Simulation summary

We ran PET-MAD-S 1.6+D3(BJ) (machine-learned potential) on YAl₂N₃ in P3̄m1, trigonal and found that its volume is 12 Å³/atom.

When NiPd₅Ge₂Si in Pm, monoclinic is calculated with PBE, the density is 9.526 g/cm³, the mean distance to the nearest neighbour is 2.465 Å, the lattice constant a is 6.673 Å, the lattice constant b is 3.419 Å, the lattice constant c is 6.695 Å and the β of the conventional cell is 119.3 °.